BiSc3S6 (space group P21/m), (20-1) surface by band alignment in G0W0 (on r²SCAN's bands) (remark: about 0.5 eV less on a face of like energy) → lowest carrier injection barrier from silicon in single-shot GW 0.58 eV